{"compound": "MgHgCd2Te4", "space_group": "I-4", "method": "hybrid DFT (HSE06)", "theoretical energy gap [eV]": 1.55}
{"compound": "strontium lanthanum gallium oxide Sr2LaGaO5", "space_group": "Ima2, orthorhombic", "method": "an estimate of Ce³⁺'s light (r2SCAN+U ΔSCF and a learned potential's force constants, scaled to measurement)", "estimated Ce³⁺ 5d→4f emission energy [eV]": 2.53}
{"compound": "LiCu24Al7 intermetallic", "space_group": "Imm2, orthorhombic", "method": "DFT (r2SCAN)", "volume [Å3/atom]": 12.0}
{"compound": "Hf3C2", "space_group": "Fddd", "method": "r2SCAN+rVV10", "magnetization M [Bohr magnetons per atom]": 0.00}
{"compound": "La6Fe13Al intermetallic", "space_group": "I4/mcm, tetragonal", "method": "DFT (r2SCAN)", "volume [Å3/atom]": 19.9}
{"compound": "yttrium bismuth iron oxide Y6Bi17FeO36", "space_group": "P1, triclinic", "system": "(010)-oriented surface", "method": "DFT (r2SCAN)", "remark": "may be polar", "surface energy γ [J/m^2]": 0.53}
{"compound": "ScCu2Al", "space_group": "Fm-3m", "method": "RPA on RPBE's orbitals, for r2SCAN's lowest face", "E_surf (RPA) [J/m^2]": 1.72}
{"compound": "CoSi15N32", "space_group": "R-3, rhombohedral", "method": "DFT (r2SCAN)", "remark": "the magnetic order is undecided", "magnetization M [Bohr magnetons per atom]": 0.02}
{"compound": "Re2Rh intermetallic", "space_group": "Cmcm, orthorhombic", "method": "r2SCAN+rVV10", "shear modulus [GPa]": 193, "elastic modulus (E) [GPa]": 494}
{"compound": "Au5Al4", "space_group": "Immm", "method": "DFT (r2SCAN)", "density ρ [g/cc]": 12.22, "energy above the convex hull of competing phases [meV atom⁻¹]": 88, "cohesive energy [eV/atom]": 3.79, "electronic DOS g(E_F) [per eV per atom]": 0.22}
{"compound": "Cu2ZnSiTeSe3", "space_group": "Cm, monoclinic", "system": "(001)-oriented surface", "method": "DFT (r2SCAN)", "surface energy γ [J/m^2]": 0.37}
{"compound": "As2SO6", "space_group": "P2_12_12, orthorhombic", "method": "r2SCAN+rVV10", "magnetization M [Bohr magnetons per atom]": 0.00}
{"compound": "Nb5AlC2", "space_group": "Immm", "method": "DFT (r2SCAN)", "volume [Å3/atom]": 14.7}
{"compound": "titanium vanadium oxide TiVO3", "space_group": "R3c, rhombohedral", "method": "r2SCAN+U+rVV10", "incompressibility [GPa]": 203}
{"compound": "CaZn2 intermetallic", "space_group": "P6_3/mmc, hexagonal", "system": "(10-12)-oriented surface", "method": "DFT (r2SCAN)", "surface energy γ [J/m^2]": 0.90}
{"compound": "copper titanium sulfide Cu3TiS4", "space_group": "P-43m, cubic", "method": "DFT (r2SCAN)", "magnetization M [Bohr magnetons per atom]": 0.10}
{"compound": "strontium hafnium phosphide SrHfP2", "space_group": "R-3m, rhombohedral", "system": "(10-14)-oriented surface", "method": "DFT (r2SCAN)", "electron work function [eV]": 3.74}
{"compound": "DyMnOs intermetallic", "space_group": "Imma, orthorhombic", "method": "DFT (r2SCAN)", "E_form [eV/atom]": -0.32}
{"compound": "niobium iridium boride Nb2Ir6B", "space_group": "Fm-3m, cubic", "system": "(110)-oriented surface", "method": "DFT (r2SCAN)", "electron work function [eV]": 4.63}
{"compound": "scandium zinc germanide Sc2Zn3Ge", "space_group": "Pmc2_1, orthorhombic", "system": "(011)-oriented surface", "method": "RPBE", "remark": "on the first side of (011), next to Ge, Sc and Zn", "final-state energy E_FS for N2 dissociation (adjacent fragments, RPBE) [eV]": -2.00}
{"compound": "SmPdSn intermetallic", "space_group": "Pnma, orthorhombic", "system": "(100)-oriented surface", "method": "DFT (r2SCAN)", "surface energy γ [J/m^2]": 1.25}
{"compound": "stannite AZTS", "method": "hybrid DFT (HSE06)", "HSE06 Raman shift of the most intense line above 50 cm⁻¹ [cm⁻¹]": 333, "absolute Raman efficiency of the dominant line above 50 cm⁻¹ at the HSE06 level [10⁻⁹ per cm and steradian]": 3277.4, "total Raman scattering efficiency above 50 cm⁻¹ (HSE06, LO modes excluded) [10⁻⁹ per cm and steradian]": 6119.4, "HSE06 area fraction of the strongest peak in the Raman spectrum [%]": 54, "highest zone-centre vibrational wavenumber from HSE06, excluding the LO shift [cm⁻¹]": 345}
{"compound": "Ag2CuSbTe4", "space_group": "I-42m, tetragonal", "method": "DFT (r2SCAN)", "shear modulus [GPa]": 13, "elastic modulus (E) [GPa]": 35}
{"compound": "rubidium copper tantalum sulfide Rb2CuTaS4", "space_group": "Fddd, orthorhombic", "method": "r2SCAN+rVV10", "elongation of the equilibrium crystal habit": 2.53, "Wulff shape flatness": 1.214, "fraction of the Wulff shape covered by the predominant {hkl} family [%]": 44, "mean surface energy of the equilibrium morphology [J/m^2]": 0.29, "5 nm particle formation energy [eV/atom]": -1.196, "equilibrium morphology sphericity": 0.81}